Calculations on LaNi4ZnGa2 (R-3m) with r²SCAN yield a Zn quadrupolar coupling magnitude of 0.774 MHz, a highest ν_NQR(Zn) of 0.232 MHz, an EFG tensor eigenvalue Vzz for Ga of 5.80 ×10²¹ V/m², an asymmetry parameter of the electric field gradient at Ga of 0.00, a Ga quadrupolar coupling magnitude of 24.0 MHz and a highest ν_NQR(Ga) of 12.0 MHz.
With r²SCAN, we obtain for Y3Ru2Ge (P4/mmm) a Ge quadrupolar coupling magnitude of 4.22 MHz and a highest ν_NQR(Ge) of 0.703 MHz.
Calculations on ScPt2Zn4 (P42/mnm) with r²SCAN yield a Zn quadrupolar coupling magnitude of 17.0 MHz and a highest ν_NQR(Zn) of 5.05 MHz.
Calculations on Ni2SbTe2 (P63/mmc) with r²SCAN+rVV10 yield a Sb quadrupolar coupling magnitude of 231 MHz and a highest ν_NQR(Sb) of 69.2 MHz.
With r²SCAN, we obtain for Sr2LaIrO6 (P21/c) a La quadrupolar coupling magnitude of 13.3 MHz and a highest ν_NQR(La) of 2.78 MHz.
With r²SCAN+U+rVV10, we obtain for NiGa2Cl8 (C2/c) a Ga quadrupolar coupling magnitude of 20.6 MHz and a highest ν_NQR(Ga) of 11.0 MHz.
Calculations on Ti2MoSn (P4/mmm) with r²SCAN yield a Mo quadrupolar coupling magnitude of 3.21 MHz, a highest ν_NQR(Mo) of 0.964 MHz, an EFG tensor eigenvalue Vzz for Sn of 3.85 ×10²¹ V/m² and an asymmetry parameter of the electric field gradient at Sn of 0.00.
Calculations on LaPd3Ga (Imma) with r²SCAN yield a Ga quadrupolar coupling magnitude of 40.8 MHz and a highest ν_NQR(Ga) of 20.4 MHz.